Computed values

transition-state theory on r²SCAN+rVV10 with PBEsol's prefactor predicts that an isolated Mo adatom at the B-type step (triangular microfacet) on Pd(111) (remark: this method missed its lab check on barriers; the adatom is metastable, as it's lower once it enters or rearranges the surface; functionals disagree on its spin; the slab's magnetism may be an artefact; only a scale, as the barrier is under 3 kT) has a rate per path of hopping on the terrace (100 °C) of 2.7e+11 s⁻¹, a rate per path of hopping on the terrace (250 °C) of 6e+11 s⁻¹ and a rate per path of hopping on the terrace (400 °C) of 9.4e+11 s⁻¹.